We ran r2SCAN+rVV10 on Tc3Se4F (P-1) and found that its volume is 20 Å³ per atom.
When tetragonal Ba2Ag3ZnSb4 (P-4m2) is calculated with r2SCAN+rVV10, the imaginary part of the dielectric constant due to interband transitions at 3 eV is 15 and the imaginary part of the dielectric constant due to interband transitions at 5 eV is 7.0.
When Ti3RhC (Cmcm) is calculated with r²SCAN (remark: metallic, and in good metals electrons carry most of the heat), the B/G ratio is 3.00, the speed of sound (longitudinal) is 6.56 km s⁻¹, the transverse wave speed c_T is 3.15 km s⁻¹, the average sound velocity is 3.54 km s⁻¹, the Debye temp. is 440 K and the glass limit of κ_lat is 1.2 W/mK.
When monoclinic Au2InSnBi (C2/m) is calculated with r2SCAN+rVV10, the EFG tensor eigenvalue V_zz for Bi is 10.5 ×10²¹ V/m², the η of the EFG at Bi is 0.63, the modulus of the bismuth nuclear quadrupole coupling e²Qq/h is 107 MHz and the highest nuclear quadrupole resonance frequency of bismuth is 17.3 MHz.
When triclinic C4H16Mo4N2O14 (P-1) is calculated with r2SCAN+U+rVV10, the number of electrons in occupied 2p states per N atom is 3.6, the centroid of the occupied N 2p PDOS (E_VBM = 0) is -6.21 eV, the number of electrons in occupied 1s states per H atom is 0.6, the centroid of the occupied H 1s PDOS (E_VBM = 0) is -5.03 eV, the number of electrons in occupied 4d states per Mo atom is 3.3 and the centroid of the occupied Mo 4d PDOS (E_VBM = 0) is -3.69 eV.
When YAu4Zn (C2/m) is calculated with r²SCAN, the ρλ along the worst axis is 21.1 ×10⁻¹⁶ Ω m².
We ran r²SCAN on rhombohedral EuMo6S8 (R-3) and found that its average QTAIM charge of Eu is 1.68 e, its average QTAIM charge of Mo is 1.01 e and its average QTAIM charge of S is -0.97 e.
When Li2CoSnS4 (Pc) is calculated with r²SCAN, the effective mass of electrons is 3.30 m_0.
We ran r²SCAN on tetragonal HoCr4Al8 (I4/mmm) and found that its elastic shear modulus is 86.6 GPa, its tensile modulus is 201 GPa, its Poisson's ratio (μ) is 0.16, its mass per unit volume is 4.66 g/cc, its modulus of hydrostatic compression is 98.1 GPa and its universal elastic anisotropy (A_U) is 0.07.
We ran r²SCAN on Ti4VN4 (I4/m) and found that its EFG tensor eigenvalue V_zz for Ti is -1.21 ×10²¹ V/m², its η of the EFG at Ti is 0.95, its modulus of the titanium nuclear quadrupole coupling e²Qq/h is 7.21 MHz, its highest nuclear quadrupole resonance frequency of titanium is 1.39 MHz, its EFG tensor eigenvalue V_zz for V is 1.47 ×10²¹ V/m² and its η of the EFG at V is 0.00.
When orthorhombic AgPtAuO4 (Imma) is calculated with r²SCAN, the wavelength of the reflectance dip is 590 nm and the reflectance at the dip minimum is 23 %.
We ran r2SCAN+U on monoclinic Pb2V3O9 (Cc) and found that its effective mass of electrons is 3.80 m_0.
When Na3Sn2Cl7 (Cmc21) is calculated with r2SCAN+rVV10, the average QTAIM charge of Na is 0.89 e, the average QTAIM charge of Sn is 1.32 e and the average QTAIM charge of Cl is -0.76 e.
When Sr3TeO6 (R-3) is calculated with r2SCAN + SOC, the valence-band spin-splitting energy is 0.00 meV, the spin-splitting coefficient α_VB is 0.00 eV Å, the energy separation of the spin-split conduction bands is 0.00 meV and the CB spin-splitting coefficient α is 0.00 eV Å.
We ran r²SCAN on tetragonal Rh3P2 (P-4m2) and found that its ρλ along the worst axis is 16.5 ×10⁻¹⁶ Ω m².
When tetragonal La4GeSb2 (I-42d) is calculated with r2SCAN+rVV10, the electronic density of states N(E_F) with SO coupling is 0.92 per eV per atom.
We ran r²SCAN on monoclinic Li5TaO5 (C2/c) and found that its pressure derivative of the band gap is 17.6 meV/GPa, its computed volume deformation potential of the band gap a_V is -1.44 eV, its computed volume deformation potential of the minimum direct band gap is -1.38 eV and its modulus of hydrostatic compression is 81.8 GPa.
When orthorhombic HfTe3 (hafnium tritelluride) (Cmcm) is calculated with r2SCAN+rVV10 (remark: elastically unstable), the single-crystal elastic constant C44 is 15.8 GPa, the single-crystal elastic constant C55 is 13.4 GPa and the single-crystal elastic constant C66 is -7.0 GPa.
When PdTe2Se2 (C2/m) is calculated with r2SCAN+rVV10, the Pd 4d projected DOS at the Fermi level (states/eV per Pd atom) is 0.36, the Te 5s projected DOS at the Fermi level (states/eV per Te atom) is 0.025, the Te 5p projected DOS at the Fermi level (states/eV per Te atom) is 0.38 and the Se 4p projected DOS at the Fermi level (states/eV per Se atom) is 0.30.
When monoclinic Zr2Mn4Fe3C3 (C2/c) is calculated with r²SCAN, the first-neighbor distance r(Mn–C) is 1.95 angstrom, the first-neighbor distance r(Zr–C) is 2.28 angstrom and the smallest iron–iron separation d_min is 2.55 angstrom.
When trigonal ordered Cs1.5Rb0.5CoBr4 (P-3m1) is calculated with r2SCAN+U+rVV10 shifted to the HSE06 gap, the refractive index in the long-wavelength limit is 1.67, the high-frequency dielectric constant is 2.81, the RI at 589 nm is 1.70, the birefringence Δn at long wavelengths is 0.042, the Δn(589 nm) is 0.047 and the Abbe number V_d is 33.
When CuNiSe4 (C2/m) is calculated with r²SCAN (remark: elastically unstable), the single-crystal elastic constant C11 is 97.7 GPa, the single-crystal elastic constant C12 is 58.3 GPa, the single-crystal elastic constant C13 is 32.7 GPa, the single-crystal elastic constant C22 is 119 GPa, the single-crystal elastic constant C23 is 34.5 GPa and the single-crystal elastic constant C33 is 108 GPa.
We ran r²SCAN on La6Ir2PtAu3 (C2/m) and found that its wavelength of the reflectance dip is 490 nm and its reflectance at the dip minimum is 27 %.
We ran r²SCAN on monoclinic Na2Hg2IrO6 (C2/m) and found that its electron mass 16° off the c-axis is 8.4 m_0, its effective mass of electrons along the crystallographic b axis is 12 m_0 and its effective electron mass at 16° to the a* axis is 31 m_0.
We ran r²SCAN on K3TcH8 (I-42m) and found that its distance to the convex hull is 0.0 meV/atom, its cohesive energy E_c is 2.60 eV per atom and its mass per unit volume is 2.37 g/cc.
When rhombohedral BaPbF6 (barium hexafluoroplumbate) (R-3m) is calculated with r²SCAN, the number of electrons in occupied 2p states per F atom is 5.6 and the centroid of the occupied F 2p PDOS (E_VBM = 0) is -1.25 eV.
When rhombohedral Ac3CmZr4O14 (R-3m) is calculated with r²SCAN, the average Bader volume of Ac is 20.9 Å3, the average Bader volume of Cm is 17.8 Å3, the average Bader volume of Zr is 10.3 Å3 and the average Bader volume of O is 14.6 Å3.
When rhombohedral SrCa2YAu4 (R-3m) is calculated with r²SCAN, the average QTAIM charge of Sr is 1.35 e, the average QTAIM charge of Ca is 1.38 e, the average QTAIM charge of Y is 1.74 e and the average QTAIM charge of Au is -1.46 e.
When monoclinic Tl2Zr2SnSe6 (C2/m) is calculated with r2SCAN+rVV10, the EFG tensor eigenvalue V_zz for Sn is -2.24 ×10²¹ V/m² and the η of the EFG at Sn is 0.06.
When orthorhombic CeGdS3 (Pnma) is calculated with r²SCAN, the first-neighbor distance r(Gd–S) is 2.77 angstrom and the first-neighbor distance r(Ce–S) is 2.84 angstrom.
We ran r²SCAN on Ca6AgAu2 (Immm) and found that its number of electrons in occupied 4d states per Ag atom is 9.9, its normalized first moment of the occupied Ag 4d projected density of states about E_F is -4.68 eV, its number of electrons in occupied 5d states per Au atom is 9.8 and its normalized first moment of the occupied Au 5d projected density of states about E_F is -4.96 eV.
When TiPdGe (Pnma) is calculated with r²SCAN, the fraction of incident sunlight absorbed by an opaque specimen is 43 %, the daylight transmission at 10 nm thickness is 21 %, the hyperbolic bandwidth is 0.00 eV and the mean ε2 over 800–2500 nm (interband only, no Drude term) is 41.